At the PBEsol level, a (0 1 0)-oriented surface of ZrTiNbN3 (C2/c) (9.3 Å slab) shows a γ_surf of 2.57 J m⁻².
According to HSE06, a (0 0 1)-oriented surface of Ta5Mo2 (C2/m) (14.3 Å slab) (remark: doubtful: it includes the strain energy of another functional's geometry) has a γ_surf of 3.19 J m⁻².
At the r2SCAN level, a (0 0 1)-oriented surface of lacunar spinel Ti4GaS8 (4.9 Å slab) shows a γ_surf of 0.39 J m⁻².
According to r2SCAN, the (100) surface of La2Pd2In (P4/mbm) (3.9 Å film) has a γ_surf of 1.15 J m⁻².
At the PBEsol level, the (110) surface of TaMo2 (P4/mmm) (6.7 Å film) shows a γ_surf of 3.21 J m⁻².
According to MACE-MPA-0+D3(BJ) (machine-learned potential), a (0 0 1)-oriented surface of SnGeO4 (Pmmm) (9.8 Å slab) has a γ_surf of 1.34 J m⁻².
At the SevenNet-0 (machine-learned potential) level, a (1 1 0)-oriented surface of Sr3Bi2O (Cmcm) (7.5 Å slab) shows a γ_surf of 0.43 J m⁻².
At the LDA level, a (11-20)-oriented surface of Cr4InAlC2 (P-6m2) (7.2 Å slab) (remark: doubtful: it includes the strain energy of another functional's geometry) shows a γ_surf of 2.64 J m⁻².
According to PBEsol, a (1 0 0)-oriented surface of Ga2Al3PAs4 (Imm2) (8.0 Å slab) has a γ_surf of 0.78 J m⁻².
According to HSE06, the (110) surface of MgRuCoGe (F-43m) (14.6 Å film) (remark: doubtful: it includes the strain energy of another functional's geometry) has a γ_surf of 1.87 J m⁻².
According to r2SCAN, the (100) surface of Mg2Ga2Al3 (C2/m) (4.7 Å film) has a γ_surf of 0.84 J m⁻².
At the PBEsol level, the (110) surface of CaLaAuZn (F-43m) (7.7 Å film) shows a γ_surf of 0.87 J m⁻².